1. AuCu3-type In$_{3}$U: PBEsol (remark: not the ground state) DOS within ~0.2 eV of E$_{F}$ 1.610 states/eV per atom, average electron speed at the Fermi level 1.742 10⁵ m/s, spin polarisation of the electronic states near the Fermi level 67.32 %, arithmetic mean of the Voigt and Reuss shear moduli 45.16 GPa, Young's modulus E in the Hill approximation 113.8 GPa, stiffness matrix element C11 123.4 GPa
2. PbS$_{2}$Zn (I-42d, tetragonal): optPBE-vdW electron effective mass 0.48 m₀